- clean Mo(110) surface, reaction MeSH → CH3S* + H* (by C-H scission; MeSH = methanethiol), 1.12 nm² cell: optB88-vdW//r2SCAN+rVV10 (remark: not checked against measurements) reaction energy (from the separated reactants to the adsorbed products, with the surface annealed) -1.91 eV
- α-cristobalite SiO2(101) with 4.9 single silanols per nm², reaction O-Hf(NEtMe)3* + H2O + H2O → O-Hf(NEtMe)2(OH)* + HNEtMe + H2O (co-reactant's ligand exchange; following O-H* + Hf(NEtMe)4 → O-Hf(NEtMe)3* + HNEtMe; the grafted Hf is bonded to one O and one OH of the surface), 1.63 nm² cell: transition-state theory on r2SCAN+rVV10 (remark: this method missed its lab check on barriers; the products lie above the transition state) log10 of the rate constant of crossing the barrier in s⁻¹ (from the adsorbed state, 100 °C) 8.5, log10 of the rate constant of crossing the barrier in s⁻¹ (from the adsorbed state, 200 °C) 9.0, log10 of the rate constant of crossing the barrier in s⁻¹ (from the adsorbed state, 300 °C) 9.4, log10 of the rate constant of crossing the barrier in s⁻¹ (from the adsorbed state, 400 °C) 9.6
- a-InGaZnO4 (low density, 4.75 g/cc), H atom (of a hydroxyl; nearest O at 0.975 and 1.99 Å; its O has Zn at 2.11 Å (which has 4 O), In at 2.24 Å (5 O), Zn at 2.25 Å (4 O)) at interstitial H (charge +1; as a hydroxyl; nearest metals Zn at 2.4 Å, Zn at 2.4 Å, Ga at 2.7 Å, In at 2.9 Å and Zn at 3.4 Å): r²SCAN (remark: such values missed their lab check, which had only other elements; a learned potential made the glass) quadrupole coupling C_Q of ²H 0.271 MHz, field-gradient asymmetry η 0.05
- cubic strontium titanium trioxide in #221, point defect Mo(i): r2SCAN with HSE06 band edges (remark: a lower state may be missing; an unsure finite-size correction) zero phonon line (hole capture at charge +5) 1.67 eV, relaxation energy (hole capture at charge +5) 0.56 eV, mean phonon energy (hole capture at charge +5) 63 meV, lower bound on the Huang Rhys factor (hole capture at charge +5) 9.0, classical barrier to nonradiative capture (hole capture at charge +5) 0.55 eV, emission width at 300 K (hole capture at charge +5) 0.48 eV
- amorphous mixed oxide of indium, gallium and zinc in the atomic proportions 2:1:3, O atom (bonded to 2 In and 1 Ga; 3.92 Å from the defect) at interstitial H (charge -1; as a hydroxyl; nearest metals Zn at 2.4 Å, Ga at 2.5 Å, In at 2.7 Å, In at 2.7 Å and In at 2.7 Å): LAK on r2SCAN geometries (remark: such values missed their lab check; a learned potential made the glass; metals trap two of the electrons, and in HSE06 such forms are almost never as stable as charge +1; includes a lasting rearrangement of the glass) quadrupole coupling C_Q of ¹⁷O 4.36 MHz
- monoclinic ZrO2 of space group P21/c doped with Y (6.25% of cation sites) and Ga (6.25% of cation sites), compensated by vacancies on 3.12% of O sites, stress-free, one quasi-random Zr28Y2Ga2O62 cell: r²SCAN (remark: not checked against measurements) energy relative to the polar Pca21 phase -33.5 meV per formula unit
- amorphous In-Zn-O with In:Zn = 1:1, O atom (bonded to 3 In and 1 Zn at 1.90 to 2.32 Å), defect-free, quenched sample 2: HSE06 on r2SCAN geometries (remark: such values missed their lab check; a learned potential made the glass) quadrupole coupling C_Q of ¹⁷O 1.55 MHz
- hexagonal tungsten monocarbide in #187, WC-type structure, in tension along [10-10], other stresses relaxed: r²SCAN volume change (at 15% tensile strain) 10.0 %, volume change (at 17.5% tensile strain) 12.0 %, volume change (at 20% tensile strain) 14.0 %, volume change (at 22.5% tensile strain) 16.1 %, volume change (at 25% tensile strain) 18.3 %, volume change (at 27.5% tensile strain) 20.7 %
- amorphous mixed oxide of indium, gallium and zinc in the atomic proportions 2:1:2, O atom (bonded to 2 In, 1 Ga and 1 Zn at 1.91 to 2.25 Å), defect-free, quenched sample 3: LAK on r2SCAN geometries (remark: such values missed their lab check; a learned potential made the glass) quadrupole coupling C_Q of ¹⁷O 1.85 MHz
- dissociative electron ionisation of an isolated RuO2F molecule giving neutral RuO2, F⁺ and 2 outgoing electrons: CCSD(T)//ωB97X-D3(BJ) (remark: not checked against measurements; some of this molecule's thresholds have a large triples correction) thermochemical threshold energy at 0 K 21.46 eV
- Cl-covered Si(001)-2×1, with one Ge atom just under the site, reaction SiCl2(g) + Cl* → SiCl3* (insertion in a surface bond) at a surface Si atom, 2.36 nm² cell: ωB97M-V//r2SCAN+rVV10 (remark: not checked against measurements) activation barrier (from the adsorbed state) 0.52 eV, transition-state energy (relative to the separated reactants) 0.21 eV, reverse barrier 1.71 eV, overall barrier (largest rise from any state to a later one) 0.52 eV
- clean W(110) surface, MoCl5 adsorbed on a full inhibitor layer of iodoethane (bound by EtI → C2H4* + I* + ½ H2; 2.7 per nm²), 1.48 nm² cell: transition-state theory on r2SCAN+rVV10 (remark: not checked against measurements; it binds more strongly between the inhibitors; the adsorbed precursor is ionized, so this holds only at about one per cell; with estimated vibrations) Arrhenius activation energy of molecular desorption (400 °C) 1.62 eV, log10 of the prefactor of molecular desorption in s⁻¹ (400 °C) 16.8, log10 of the rate constant of molecular desorption in s⁻¹ (250 °C) 1.2, log10 of the rate constant of molecular desorption in s⁻¹ (400 °C) 4.7, log10 of the rate constant of molecular desorption in s⁻¹ (550 °C) 6.9